Formula; System; Theory; Remark; Energy required to remove 3 H as free atoms, with the charge staying at 0 [eV]
Si vacancy with added 3 H near the interface of SiO2 on 4H-SiC(11-20); distance 2.3 Å from interface 1 into 4H-SiC; HISS; "one site in one model; the defect moves or rebonds away from this site; a broken-symmetry spin state; not checked against measurements"; 11.46